DFT results

r²SCAN+rVV10 predicts that BaN in C2/m has a ratio of bulk to shear moduli (K/G) of 1.60, a longitudinal speed of sound of 3.28 km s⁻¹, a shear wave velocity of 1.92 km s⁻¹, an average speed of sound of 2.13 km s⁻¹, a Debye temperature of 219 K and a minimum lattice thermal conductivity κ_min of 0.48 W m⁻¹ K⁻¹. r²SCAN predicts that Sr2Au15In2 in R-3m has a maximum ρλ over the transport axes of 20.2 ×10⁻¹⁶ Ω m². r²SCAN predicts that Y3Al2Si2 in Immm, no. 71 has a per-atom electron population of the occupied Y(4d) states of 2.1, a normalized first moment of the occupied Y 4d projected density of states about EF of -1.87 eV, a per-atom electron population of the occupied Al(3p) states of 2.3, a normalized first moment of the occupied Al 3p projected density of states about EF of -3.05 eV, a per-atom electron population of the occupied Si(3p) states of 3.1 and a normalized first moment of the occupied Si 3p projected density of states about EF of -2.64 eV. r²SCAN gives Pr5Ru2O12 in C2/m, no. 12 an elastic stiffness C46 of 5.8 GPa. r²SCAN gives TaNi2 in I4/mmm, no. 139 a reflectivity for light of wavelength 450 nm of 58 %, a reflectivity for light of wavelength 550 nm of 51 %, a reflectivity for light of wavelength 633 nm of 51 % and a reflectivity for light of wavelength 650 nm of 50 %. r²SCAN gives Cu3RuS4 in I-42m a formation enthalpy of -0.34 eV per atom. r²SCAN predicts that Cs3PdH5 in P4/mbm, no. 127 has a ΔE_hull of 0.0 meV atom⁻¹, a cohesive energy per atom of 2.31 eV per atom and a crystallographic density Dx of 4.05 g/cm3. r²SCAN predicts that HfPd5In2 in I4/mmm has a ħω_p of 3.84 eV, a root mean square (RMS) electron velocity on the Fermi surface of 6.49 ×10⁵ m/s, a resistivity–mean free path product (ρλ) of 23.3 ×10⁻¹⁶ Ω m², a plasma frequency along the direction where it is lowest of 3.43 eV, a maximum Drude plasma frequency of 4.03 eV and a resistivity × MFP along the best axis of 21.4 ×10⁻¹⁶ Ω m².